DFT results

| Crystal | Symmetry | Method | Result |
|---|---|---|---|
| Mo₂HfCN₂ | I4/mmm, no. 139 | PW91 | density of states within about 0.2 eV of the Fermi level 0.579 states/eV per atom |
| GaVAs₂I₂ | Cm, no. 8 | PBE+D3(BJ) | density of states within about 0.2 eV of the Fermi level 0.418 states/eV per atom; spin polarisation near the Fermi level 28.68 %; largest spin moment on one atom 0.736 μB |